DFT results

Task: estimate the DFT-PBE result for ordered Zr0.5Ti0.5Si (#26) (superlattice with a 4 + 4 repeat) (remark: doubtful: it includes the strain energy of another functional's geometry).
Answer: ΔE_f -0.84 eV per atom

Task: estimate the PBE+D3(BJ) result for CsMgBr3 (#194) (remark: doubtful: it includes the strain energy of another functional's geometry).
Answer: ΔE_f -1.90 eV per atom

Task: estimate the DFT-PBE result for HfVCN (#123) (remark: doubtful: it includes the strain energy of another functional's geometry).
Answer: ΔE_f -0.85 eV per atom

Task: estimate the DFT-PBEsol result for A15 Nb3Ga.
Answer: ΔE_f -0.21 eV per atom

Q: What does r²SCAN+rVV10 give for Co3Ni (Imm2) (remark: doubtful: it includes the strain energy of another functional's geometry)?
A: The ΔE_f is -0.01 eV per atom.

Task: estimate the DFT-PBE result for Mg2Zn2S3Te (Pmm2).
Answer: ΔE_f -0.95 eV per atom

Q: What does DFT-PBEsol give for TaMoAs2 (#11) (remark: doubtful: it includes the strain energy of another functional's geometry)?
A: The ΔE_f is -0.38 eV per atom.

Q: What does PET-OMat-S (machine-learned potential) give for Co2Pd2BiSbAs2 (#25) (superlattice with a 1 + 1 repeat)?
A: The ΔE_f is -0.15 eV per atom.

Task: estimate the DFT-PBEsol result for Al2LaSbO6 (#123) (superlattice with a 2 + 2 repeat).
Answer: ΔE_f -2.67 eV per atom

Q: What does DFT-PBEsol give for Na2O (Pn-3m)?
A: The ΔE_f is -0.98 eV per atom.
Measurements on Na2O (Fm-3m) find a formation enthalpy of -414.22 kJ/mol (298.15 K).

Q: What does DFT-PBE give for La2Pt4AlGeSi2 (#99) (superlattice with a 1 + 1 repeat)?
A: The ΔE_f is -1.07 eV per atom.

Q: What does rev-vdW-DF2 give for a sheet of CrPCl?
A: The ΔE_f is -0.31 eV per atom.

Task: estimate the DFT-PBE result for CoNi3Si8 (C2/m) (remark: doubtful: it includes the strain energy of another functional's geometry).
Answer: ΔE_f -0.38 eV per atom

Task: estimate the DFT-PBE result for Ta3Ti3BSi2 (#189) (superlattice with a 1 + 1 repeat).
Answer: ΔE_f -0.56 eV per atom

Task: estimate the PET-OMAD-S (machine-learned potential) result for TiNbCuRuAl4 (Pmm2) (1 + 1 superlattice).
Answer: ΔE_f -0.31 eV per atom

Q: What does DFT-PBE give for PdNiSeTe (#156)?
A: The ΔE_f is -0.24 eV per atom.